Simulation summary

crystal & symmetry & case & functional & calculated energy gap [eV] \\
\hline
WMo3Te8 & Imm2, no. 44 & - & HSEsol & 1.20 \\
ZrAlN2 & P-3m1, no. 164 & - & DFT (LDA) & 0.00 \\
W3MoGeSi7 & Amm2, no. 38 & biaxially strained by +1.5% in the (010) plane & DFT-r2SCAN & 0.00 \\
BaCu2PAs & P4mm, no. 99 & - & DFT-HSE06 & 0.00 \\